Calculated properties

Formula  Case  Method  Remark  Result
the reaction C2H4* → CH2CH* + H* on Rh(111) precovered with 4.0 C per nm²  1.01 nm² cell  rev-vdW-DF2  this method missed its lab check on clean surfaces' barriers; any barrier to entering the layer is left out  energy of the transition state relative to the gas-phase reactant -0.53 eV
the reaction Ru(PhEt)(chd)* → Ru(cyclo[CH2CHCHCHCHCH])(PhEt)* + H* on Ru(10-15)  PhEt: ethylbenzene, chd: 1,3-cyclohexadiene  optB88-vdW//rev-vdW-DF2  the same calculation in rev-vdW-DF2 missed its lab check  energy of the transition state relative to the gas-phase reactant -5.06 eV
SiHCl3* → SiHCl2* + Cl* on the Si-terminated TaSi2(10-12) surface  -  RPBE//rev-vdW-DF2  a lower path, on which other bonds change too, may exist  energy of the transition state relative to the gas-phase reactant 0.86 eV
the reaction Ti(CH3CH(CH3)O)4* → Ti(CH3CH(CH3)O)3(CH3C(CH3)O)* + H* on Al-terminated Al3Ti(110) precovered with 5.9 CH3 per nm²  1.87 nm² cell  RPBE//rev-vdW-DF2  the barrier may be too low, as DFT didn't follow the whole path  energy of the transition state relative to the gas-phase reactant 6.35 eV
the reaction Mo(C6H6)2* → Mo(cyclo[CCHCHCHCHCH])(C6H6)* + H* on Mo(110) precovered with 11.4 H per nm²  1.75 nm² cell  RPBE//rev-vdW-DF2  the barrier may be too high, as the path starts above the reactants' lowest state; any barrier to entering the layer is left out  energy of the transition state relative to the gas-phase reactant 0.81 eV
dissociation of adsorbed SiHCl3 into adsorbed SiCl3 and H on the Co/Si-terminated CoSi(100) surface  -  r²SCAN+rVV10//rev-vdW-DF2  the same calculation in rev-vdW-DF2 missed its lab check; it probably has a faster way to split; an earlier saddle may be higher; the slab's lower magnetic state isn't used; further bonds break past the saddle; the top lies below the separated reactants or products  energy of the transition state relative to the gas-phase reactant -1.32 eV
the reaction Al(CH3)3* → Al(CH3)2* + CH3* on Al-terminated θ-CuAl2(001) precovered with 21.9 Cu per nm²  1.46 nm² cell  RPBE//rev-vdW-DF2  the layer has a lower arrangement that the search missed; the barrier may be too high, as the path starts above the reactants' lowest state; the surface itself rearranges; counts from the reactant's rearranged layer; the top may be too high, as its layer is in a higher form than the reactant's; the layer is metastable  energy of the transition state relative to the gas-phase reactant 0.36 eV; energy of the transition state less that on the clean surface, both relative to the gas 0.28 eV
the reaction IrCp(CO)2* → IrCp(CO)* + CO* on Ir(211)  -  optB88-vdW//rev-vdW-DF2  the same calculation in rev-vdW-DF2 missed its lab check; it probably has a faster way to split  energy of the transition state relative to the gas-phase reactant -4.67 eV
reaction HCl* → Cl* + H* on Si-terminated CoSi2(111) precovered with 2.0 Co(Cp) per nm²  in-plane cell area 1.49 nm²  RPBE//rev-vdW-DF2  the barrier may be too low, as DFT didn't follow the whole path; any barrier to entering the layer is left out  energy of the transition state relative to the gas-phase reactant 0.01 eV
the reaction cod* → cyclo[CH2CH2CHCHCH2CHCHCH]* + H* on Cu(111)  cod: 1,5-cyclooctadiene  RPBE//rev-vdW-DF2  -  energy of the transition state relative to the gas-phase reactant 1.73 eV
elementary step CF2O* + * → CF2* + O* on Co(0001)  -  RPBE//rev-vdW-DF2  -  energy of the transition state relative to the gas-phase reactant 1.07 eV
reaction iPr-dad* → CH3CH(CH3)NCHCHNC(CH3)CH3* + H* on Ni/Si-terminated NiSi(111)  iPr-dad: 1,4-diisopropyl-1,4-diazabutadiene  RPBE//rev-vdW-DF2  -  energy of the transition state relative to the gas-phase reactant 0.05 eV
the reaction Ti(N(CH3)2)2Cl2* → Ti(CH3NCH2)(N(CH3)2)Cl2* + H* on Si-terminated C54-TiSi2(111)  -  RPBE//rev-vdW-DF2  the barrier may be too low, as DFT didn't follow the whole path  energy of the transition state relative to the gas-phase reactant 1.51 eV
decomposition of adsorbed SiCl3N(C(CH3)(NCH(CH3)2))(CH(CH3)2) to adsorbed N,N'-diisopropylacetamidinate and adsorbed SiCl3 on the silicon-terminated (111) surface of NiSi2  iPr-amd: N,N'-diisopropylacetamidinate  r²SCAN+rVV10//rev-vdW-DF2  the same calculation in rev-vdW-DF2 missed its lab check; the saddle is mainly another motion than the bond's breaking  energy of the transition state relative to the gas-phase reactant 0.36 eV
surface reaction SiH3F* → SiH2F* + H* on the Si-terminated PtSi(011) surface (axes b < a < c)  -  RPBE//rev-vdW-DF2  -  energy of the transition state relative to the gas-phase reactant 0.58 eV
SiH3I_ads → SiH2I_ads + H_ads step on the Ru/Si-terminated surface of CsCl-type RuSi(110)  -  RPBE//rev-vdW-DF2  it probably has a faster way to split  energy of the transition state relative to the gas-phase reactant -0.58 eV
elementary step SiCl(CH3)3* + * → Si(CH3)3* + Cl* on W(110)  -  RPBE//rev-vdW-DF2  -  energy of the transition state relative to the gas-phase reactant 0.93 eV
SiCl4(ads) → SiCl3(ads) + Cl(ads) on Si-terminated RhSi(011) (MnP type, axes b < a < c)  -  RPBE//rev-vdW-DF2  -  energy of the transition state relative to the gas-phase reactant 1.44 eV
surface reaction SiH3I* → SiH2I* + H* on the Si-terminated IrSi(011) surface (axes b < a < c)  -  RPBE//rev-vdW-DF2  the saddle has no imaginary mode on a rigid slab; it probably has a faster way to split; the saddle is mainly another motion than the bond's breaking  energy of the transition state relative to the gas-phase reactant 0.20 eV
the reaction Si2H6* → 2 SiH3* on Si-terminated tetragonal MoSi2(112) precovered with 16.9 Si per nm²  1.24 nm² cell  RPBE//rev-vdW-DF2  the layer has a lower arrangement that the search missed; the surface itself rearranges; counts from the reactant's rearranged layer  energy of the transition state relative to the gas-phase reactant 1.20 eV; energy of the transition state less that on the clean surface, both relative to the gas 0.26 eV
the reaction Al(Me-amd)I2* → Al(Me-amd)I* + I* on Al/Ni-terminated NiAl(110)  Me-amd: N,N'-dimethylacetamidinate  RPBE//rev-vdW-DF2  an earlier saddle may be higher; the top lies below the separated reactants or products  energy of the transition state relative to the gas-phase reactant -0.11 eV
amidinate ligand loss from Al(CH3CH(CH2)CH3)2(Me-amd)* to give Al(CH3CH(CH2)CH3)2* and Me-amd* on Al/Co-terminated CoAl(110)  Me-amd: N,N'-dimethylacetamidinate  rev-vdW-DF2  this method missed its lab check  energy of the transition state relative to the gas-phase reactant -1.98 eV
bond scission of adsorbed SiI3N(CH3)2 that gives N(CH3)2* and SiI3* on the Si-terminated (110) surface of Mo3Si  -  optB88-vdW//rev-vdW-DF2  the same calculation in rev-vdW-DF2 missed its lab check  energy of the transition state relative to the gas-phase reactant -1.27 eV
reaction Sc(Me-amd)Cp2* → Sc(CH3NC(CH3)NCH2)Cp2* + H* on Al/Sc-terminated Al3Sc(111)  Me-amd: N,N'-dimethylacetamidinate  RPBE//rev-vdW-DF2  -  energy of the transition state relative to the gas-phase reactant 1.41 eV